Computed values

Formula  Space group  System  Functional  Calculated band gap [eV]
Y3CoNi2  P4/mmm, no. 123  -  HSE06  0.00
Sr2CdO3  I4/mmm, no. 139  external pressure of 4 GPa  PBEsol  1.63